First-principles data

crystal  symmetry  observed  functional  incompressibility [GPa]
CsRb3AuI2Cl  Pm  -  DFT (PBEsol)  12
Zr2O  P-3m1  -  DFT (r2SCAN)  172
galena (PbS)  -  bulk modulus = 59.3 GPa (galena, single crystal, 298 K, from single-crystal elastic constants)  DFT (LDA)  65
TlGa4AlSb6  P3m1  -  DFT (PBEsol)  48
Pb3ZnSTe3  R3m  -  PET-OMAD-S (machine-learned potential)  47
MgCdSc8Zr2  I4/mmm  -  DFT (PBEsol)  63
TiTa2B4  Immm  -  DFT (PBEsol)  289
Sc2Zr2Ag  I4/mmm  -  DFT (PBEsol)  85
NaAsTi2O6  C2/m  -  DFT (PBEsol)  81
Hg3Al3S3I2Br  P31m  -  optB88-vdW  21
MgYNi2Bi2  P-3m1  -  DFT (PBEsol)  86
Ti3TaNb2Mo3Al3  Cmm2  -  hybrid DFT (HSE06)  167
InAl2Ga4P4Sb3  Cm  -  PET-OMat-S+D3(BJ) (machine-learned potential)  63
MgHg2S3  P3m1  -  PET-OMAD-S (machine-learned potential)  58
TiTa2Ge6  C222  -  DFT (PBEsol)  155
CuHg2InSe4  I-42m  -  DFT (PBEsol)  57
LiYSn2  I4/mmm  -  DFT (PBEsol)  56
La2IrCuC  P4/mmm  -  SevenNet-0 (machine-learned potential)  87
Ga4AlAs2Sb3  Cm  -  MACE-MPA-0+D3(BJ) (machine-learned potential)  59
LiVOsSn  F-43m  -  DFT (PBEsol)  177
HgZn3Se3Te  P3m1  -  DFT (PBEsol)  55
Rh  P63/mmc  Rh (fcc, Fm-3m): bulk modulus = 280.1 GPa  DFT (PBEsol)  296
LaTiSi3  P63/mmc  -  DFT (PBEsol)  109
TiIr2Ga  P4/mmm  -  DFT (PBEsol)  247